| Formula | Symmetry | Case | Theory | Ionization energy [eV] |
|---|---|---|---|---|
| rhombohedral TaS2H | R3m | 2D sheet, 2 ML | HSE06+D3 | 6.86 |
| rhombohedral ZnHg3Se2Te2 | R3m | (11-20) surface plane, film 6.6 angstroms in thickness | AM05 | 5.16 |
| tetragonal Ga2AgAsSe2 | I-4m2 | (100) surface plane, film 4.0 angstroms in thickness | vdW-DF3-opt2 | 4.55 |
| rhombohedral Ga2In2N3As | R3m | (11-20) surface plane, film 5.3 angstroms in thickness | r2SCAN+D3(BJ)-ATM | 5.14 |
| rhombohedral PbBaF6 | R-3 | (11-20) surface plane, film 7.4 angstroms in thickness | PBEsol+D3(BJ) | 9.13 |
| Ca2Zr3O8 | C2/m | (100) surface, 10.5 Å film | r2SCAN meta-GGA | 4.58 |
| orthorhombic PtCaH4 | Immm | (100) surface plane, film 3.9 angstroms in thickness | HISS+SOC | 7.00 |
| monoclinic In5Cl3I2 | C2/m | (100) surface plane, film 19.0 angstroms in thickness | r2SCAN meta-GGA | 5.26 |